With optB88-vdW, we obtain for TiPtTe₄ in C2/m (remark: doubtful: the cell and its end members may not have kept one structure) a PtTe₂–TiTe₂ mixing energy (P3̄m1 endmembers as reference) of 81.26 meV atom⁻¹.